First-principles data

We ran transition-state theory on optB88-vdW//r²SCAN+rVV10 on bis(cyclopentadienyl)ruthenium adsorbed on a full inhibitor layer of acetic acid (bound by AcOH + NH2* → C2H3O2* + NH3; 4.3 per nm²), less one molecule per cell, on amorphous Si3N4 with 4.3×10¹⁴ cm⁻² NH2 and 4.3×10¹⁴ cm⁻² NH (1.16 nm² periodic slab model) (remark: not checked against measurements; one patch of a glass that a learned potential made; the slab has a lower form; with estimated vibrations) and found that its Arrhenius activation energy Ea,des for desorption of the intact molecule, T = 250 °C is 0.85 eV, its log10 of the rate constant for non-dissociative desorption in s⁻¹ at 150 °C is 6.1, its log10 of the rate constant for non-dissociative desorption in s⁻¹ at 250 °C is 8.1 and its log10 of the rate constant for non-dissociative desorption in s⁻¹ at 350 °C is 9.4.
We ran transition-state theory on optB88-vdW//r²SCAN+rVV10 on HfCl4 adsorbed on a-SiO2 (4.1 OH/nm²) (1.45 nm² periodic slab model) (remark: not checked against measurements; one patch of a glass that a learned potential made; the slab has a lower form) and found that its Arrhenius activation energy Ea,des for desorption of the intact molecule, T = 250 °C is 1.16 eV, its log10 of the rate constant for non-dissociative desorption in s⁻¹ at 150 °C is 3.5, its log10 of the rate constant for non-dissociative desorption in s⁻¹ at 250 °C is 6.2, its log10 of the rate constant for non-dissociative desorption in s⁻¹ at 350 °C is 8.0 and its log10 of the rate constant for non-dissociative desorption in s⁻¹ at 450 °C is 9.3.
When bis(tert-butylimido)bis(dimethylamido)molybdenum adsorbed on a full inhibitor layer of trimethoxy(propyl)silane (bound by Si(nPr)(OMe)3 → SiC5H13O2* + CH2O* + ½ H2; 2.0 per nm²) on clean W(110) (1.48 nm² periodic slab model) is calculated with transition-state theory on optB88-vdW//r²SCAN+rVV10 (remark: not checked against measurements; with estimated vibrations), the Arrhenius activation energy Ea,des for desorption of the intact molecule, T = 250 °C is 1.06 eV, the log10 of the rate constant for non-dissociative desorption in s⁻¹ at 150 °C is 7.1, the log10 of the rate constant for non-dissociative desorption in s⁻¹ at 250 °C is 9.5 and the log10 of the rate constant for non-dissociative desorption in s⁻¹ at 350 °C is 11.2.
We ran transition-state theory on r²SCAN+rVV10 on TiCl4 adsorbed on a full inhibitor layer of acetic acid (bound by AcOH → C2H3O2* + ½ H2; 7.6 per nm²) on clean Ru(0001) (1.57 nm² periodic slab model) (remark: not checked against measurements; the adsorbed precursor is ionized, so this holds only at about one per cell; with estimated vibrations) and found that its Arrhenius activation energy Ea,des for desorption of the intact molecule, T = 250 °C is 0.60 eV, its log10(ν_des / s⁻¹) for desorption of the intact molecule at 250 °C is 16.2, its log10 of the rate constant for non-dissociative desorption in s⁻¹ at 150 °C is 9.1, its log10 of the rate constant for non-dissociative desorption in s⁻¹ at 250 °C is 10.4 and its log10 of the rate constant for non-dissociative desorption in s⁻¹ at 350 °C is 11.3.
We ran transition-state theory on ωB97M-V//r²SCAN+rVV10 on tris(dimethylamino)(methyl)silane adsorbed on a-Al2O3 (7.2 OH/nm²) (1.11 nm² periodic slab model) (remark: not checked against measurements; one patch of a glass that a learned potential made; the slab has a lower form) and found that its Arrhenius activation energy Ea,des for desorption of the intact molecule, T = 250 °C is 1.15 eV, its log10 of the rate constant for non-dissociative desorption in s⁻¹ at 150 °C is 7.8, its log10 of the rate constant for non-dissociative desorption in s⁻¹ at 250 °C is 10.4 and its log10 of the rate constant for non-dissociative desorption in s⁻¹ at 350 °C is 12.2.